Simulation summary

At the r2SCAN level, Zn₄Au₄La₃ (001) [#71] (top layer La, then 2 Zn) shows a vacuum work function of 2.83 eV.

According to r2SCAN, the (110) surface of BaGd2O4 [Fd-3m] (ending in half a plane of Gd over O, from the bulk band edges) has a conduction band minimum below the vacuum level of -0.16 eV.

At the r2SCAN level, ZnBa₃ON₂ (001) [#123] (top layer BaO, then Ba, from the bulk band edges) (remark: The ionisation energy lies outside the usual range, so it may be wrong) shows an ionization potential (IP) of 1.98 eV.

According to HSE06, the Si–N complex (SiIn–NP) in zinc-blende indium phosphide has a complex binding energy (E_F at the VBM, energy cost of separating the pair) of -0.02 eV, a complex binding energy (E_F at midgap, energy cost of separating the pair) of -0.02 eV, a complex binding energy (E_F at the CBM, energy cost of separating the pair) of -0.02 eV and a complex binding energy (neutral defects, energy cost of separating the pair) of -0.02 eV.

At the HSE06 level, N on Te's site in HgCd3Te4 [P-43m] (remark: further charges may be stable) shows a (3+/0) thermodynamic transition level above the valence band edge of 0.04 eV, a (3+/0) thermodynamic transition level below the conduction band edge of 1.08 eV, a (0/-) thermodynamic transition level above the valence band edge of 0.14 eV and a (0/-) thermodynamic transition level below the conduction band edge of 0.98 eV.

According to r2SCAN+rVV10 with HSE06 band edges, O at the Cl position (OCl) in C₁₀Cl₈ (octachloronaphthalene) [#14] (on the 4e position, fractional coordinates 0.25, 0.57, 0.26) has a (0/-) thermodynamic transition level above the valence band edge of 1.86 eV and a (0/-) thermodynamic transition level below the conduction band edge of 1.05 eV.

At the HSE06 level, Te on the Zn site (TeZn) in ZnCd₂Te₃ [#9] (remark: further charges may be stable) shows a (2+/+) thermodynamic transition level above the valence band edge of 0.18 eV, a (2+/+) thermodynamic transition level below the conduction band edge of 1.58 eV, a (+/0) thermodynamic transition level above the valence band edge of 0.54 eV, a (+/0) thermodynamic transition level below the conduction band edge of 1.22 eV, a (0/2-) thermodynamic transition level above the valence band edge of 1.43 eV and a (0/2-) thermodynamic transition level below the conduction band edge of 0.33 eV.

At the r2SCAN+rVV10 with HSE06 band edges level, Ca on Dy's site in Na3DyCl6 [P21/c] (in the growth that favours it most) (remark: further charges may be stable) shows a formation energy at the VBM for charge state 0 of 1.38 eV and a formation energy at the VBM for charge state -1 of 3.27 eV.

At the DD-RSH-CAM level, a native Sn interstitial (Snᵢ) in SrSnO₃ (strontium stannate) [#63] (remark: further charges may be stable) shows a (4+/2+) thermodynamic transition level above the valence band edge of 2.63 eV, a (4+/2+) thermodynamic transition level below the conduction band edge of 2.84 eV, a (2+/0) thermodynamic transition level above the valence band edge of 4.95 eV and a (2+/0) thermodynamic transition level below the conduction band edge of 0.52 eV.

At the r2SCAN level, cubic silver phosphate shows a formation enthalpy of -1.22 eV atom⁻¹. Experiment gives it a formation enthalpy of -988.31 kJ/mol.

At the r2SCAN with HSE06 band edges level, Nd at the Zn position (NdZn) in Zn₄P₆N₁₂S [#217] shows a ZPL energy for hole capture by the 0 charge state of 4.63 eV, a Franck-Condon shift d_FC for capture of a hole by a center of charge 0 of 1.01 eV, an avg. phonon energy (h⁺ capture at q = 0) of 50 meV, a lower limit of the Huang-Rhys parameter for hole capture at q = 0 of 20.0, a classical barrier ΔE_b for non-radiative hole capture in the 0 charge state of 3.25 eV and an emission peak energy for radiative hole capture in charge state 0 of 3.62 eV.

At the r2SCAN with HSE06 band edges level, W at the Ta position (WTa) in cubic double perovskite TaScBa₂O₆ (remark: further charges may be stable) shows a number of unpaired electrons (q = +1) of 0.00, a number of unpaired electrons (q = 0) of 1, a number of unpaired electrons (q = -1) of 2 and a number of unpaired electrons (q = -2) of 3.

At the r2SCAN+rVV10 level, Cd₄TeSe₃ (001) [#25] (top layer a half layer of Cd, then TeSe and, on the other side, top layer a half layer of Cd, then 2 Se) shows a surface energy averaged over both terminations of 0.53 J/m2 and a mean direction-averaged surface stress (tensile positive) of 0.1 N/m.

According to HSE06, the P–O complex (PSi–OC) in 4H-silicon carbide has a complex binding energy (E_F at the VBM, energy cost of separating the pair) of -1.71 eV, a complex binding energy (E_F at midgap, energy cost of separating the pair) of 0.26 eV, a complex binding energy (E_F at the CBM, energy cost of separating the pair) of 1.57 eV and a complex binding energy (neutral defects, energy cost of separating the pair) of 1.57 eV.

According to r2SCAN with HSE06 band edges, Zn₂SeS [#160] has a p-type doping limit above the VBM of -0.48 eV and an n-type doping limit (E_CBM − E_F) of -0.05 eV.

At the r2SCAN level, a self-trapped electron in GaAl2N3 [Cc] (remark: no self-trapped carrier was found) shows a self-trapping energy of 0.00 eV.

At the r2SCAN with HSE06 band edges level, Al at the Sc position (AlSc) in ReO3-type scandium fluoride shows a ZPL energy for electron capture by the +1 charge state of 6.65 eV, a Franck–Condon relaxation energy on electron trapping by the +1 charge state of 2.79 eV, a ⟨ħω⟩ (e⁻ capture, initial q = +1) of 55 meV, a lower bound on the Huang–Rhys factor S for electron capture in charge state +1 of 50.6, a classical electron capture barrier for charge state +1 of 1.33 eV and a PL peak position for radiative electron capture by the +1 charge state of 3.86 eV.

According to r2SCAN with HSE06 band edges, W vacancy in Sc2WO6 [P42/mnm] has a number of unpaired electrons (q = -6) of 0.00.

According to r2SCAN, NiCuF₅ (011̄) [#2] (top layer F, then F and CuNiF) has a half the trace of the surface stress tensor (tensile positive) of 0.6 N/m.

According to r2SCAN with HSE06 band edges, Ti on Cu's site in Rb2Cu2TiS4 [P42/mcm] (in the growth that favours it most) has a defect formation energy E^f for a mid-gap Fermi level of 1.19 eV.

At the HSE06 level, Cu₂LuO₄ (111) [#15] (top layer O, then LuO, from the bulk band edges) shows a conduction band minimum below the vacuum level of 4.61 eV.

At the r2SCAN with HSE06 band edges level, F vacancy in BaSr2F6 [I4/mmm] (site 4d at 0 0.5 0.25) (remark: further charges may be stable) shows an emission bandwidth at 300 K for hole capture by a center of charge 0 of 0.73 eV.

According to r2SCAN+rVV10 with HSE06 band edges, Nb at the Ti position (NbTi) in TiBa₂S₄ [#11] (remark: further charges may be stable) has an emission bandwidth at 300 K for hole capture by a center of charge 0 of 0.41 eV.

According to HSE06, Cr at the Ga position (CrGa) in monoclinic AlGaO₃ has a 300 K emission peak width (FWHM) for capture of a CBM electron by the +1 charge state of 0.92 eV.